Computed values

[PBEsol] enargite-type copper thiophosphate: least principal strain coefficient in a field along the polar axis = -0.9 pC/N, largest coupling of a shear thickness vibration = 0.2 %, largest transverse coefficient e31,f of a clamped film = 0.16 C/m², largest harvesting figure e31,f²/ε = 0.2 GPa
[DD-r2SCANH with spin-orbit coupling] PbCuAsS3 in Pmn21: calculated band gap = 1.29 eV [measured: band gap = 1.31 eV (orthorhombic)]
[r2SCAN] rhombohedral Hf5Ga2C3 in R-3m: formation energy = -0.91 eV/atom
[r2SCAN+rVV10] BiInO2 in P63/mmc, (10-10) surface: surface energy = 0.90 J/m2
[r2SCAN+rVV10] rhombohedral SnAsTe3 in R3m: spin polarisation of the current, negative for the minority spin = 0.00 %, root-mean-square Fermi velocity = 5.39 10⁵ m/s, lowest plasma frequency of any direction = 3.16 eV, resistivity times mean free path = 25.0 10⁻¹⁶ Ω m², resistivity times mean free path, along the best axis = 24.3 10⁻¹⁶ Ω m², resistivity times mean free path, along the worst axis = 26.8 10⁻¹⁶ Ω m²
[Boltzmann equation in r2SCAN] Bi2GeO5 in Cmc21: share of the lattice thermal conductivity that is tunnelling between modes at 300 K by the Boltzmann equation in r2SCAN = 26.08 %, ratio of the lattice thermal conductivity in r2SCAN at 300 K in the best direction to that in the worst = 1.74, lattice thermal conductivity in r2SCAN at 300 K in the worst direction = 1.10 W/(m K), mean width of the phonons, as a share of their frequency, in r2SCAN at 300 K = 4.7 %, mean lattice thermal conductivity at 300 K by the Boltzmann equation in r2SCAN = 1.50 W/(m K)
[phonons alone in r2SCAN, at 300 K] orthorhombic HfPd5 in Cmmm: mean free path of electrons at 300 K in r2SCAN = 29.9 nm
[r2SCAN+rVV10] monoclinic ordered MgGeAs0.5P1.5 in C2: lattice thermal conductivity in its best direction at 300 K by the Boltzmann equation in r2SCAN = 17.90 W/(m K)
[Boltzmann equation in r2SCAN] monoclinic Gd2MoO6 (remark: without scattering by spins): ratio of the best direction's lattice thermal conductivity to the worst's at 300 K by the Boltzmann equation in r2SCAN = 1.39, lattice thermal conductivity in its worst direction at 300 K by the Boltzmann equation in r2SCAN = 2.30 W/(m K), mean lattice thermal conductivity in r2SCAN at 300 K = 2.64 W/(m K)
[r2SCAN] rhombohedral Pd3S2 in R32: density = 7.41 g/cm³, energy above competing phases = 116 meV/atom, cohesive energy = 3.90 eV/atom, states at Fermi level = 0.36 per eV per atom
[r2SCAN] monoclinic Ga7BN8 in Cm: lattice thermal conductivity along a at 300 K by the Boltzmann equation in r2SCAN = 46.87 W/(m K), lattice thermal conductivity along b at 300 K by the Boltzmann equation in r2SCAN = 48.45 W/(m K), lattice thermal conductivity along c at 300 K by the Boltzmann equation in r2SCAN = 46.80 W/(m K), free path beyond which half of the heat is carried at 300 K by the Boltzmann equation in r2SCAN = 203.4 nm, mean lattice thermal conductivity with one isotope of each element at 300 K by the Boltzmann equation in r2SCAN = 51.56 W/(m K), share of the heat-carrying phonons' scattering that is by four-phonon collisions at 300 K by the Boltzmann equation in r2SCAN = 2.8 %
[r2SCAN] hexagonal Sc3CuAl3Ge2 in P-62m: density = 4.56 g/cm³, energy above competing phases = -32 meV/atom, cohesive energy = 4.52 eV/atom, states at Fermi level = 0.43 per eV per atom